Simulation summary

RbMnVCl₆(112̄0) surface (space group P312, no. 149), 6.3 Å film by DFT-HSE06 -> computed band gap 3.10 eV
In₃Al₂As₃Sb₂ (space group Imm2, no. 44) by HISS -> electron effective mass m* 0.08 m_0
Sc5TiAs6 (space group C2/m), neutral As vacancy (site 1 of 2), 36-atom cell by DFT-r2SCAN -> mean outward displacement of first-shell atoms from the defect site 0.081 Å, largest displacement of a host atom 0.163 Å
Ba₂CoAgN (space group P4/mmm, no. 123), Fe atom occupying a Co lattice site, 1 in 6 by DFT-HSE06 (remark: doubtful) -> cell spin magnetic moment 3.351 μ_B, maximum site-projected spin moment 2.841 μ_B
ZrTiZn₄Al₁₀ (space group P1̄, no. 2) by DFT-PBEsol -> ΔEf -0.17 eV atom⁻¹
In₂GaP₂Sb (space group Cm, no. 8) by SevenNet-l3i5 (machine-learned potential) (remark: without LO-TO splitting) -> highest-frequency Γ mode without LO–TO splitting 327 cm⁻¹
MnFe₂Co₃(010) surface (space group Cmmm, no. 65), 12.0 Å film by DFT-r2SCAN -> γ_surf 2.18 J/m²
LaAuZnAs₂ (space group P3m1, no. 156) by DFT-PBEsol -> ΔEf -0.69 eV atom⁻¹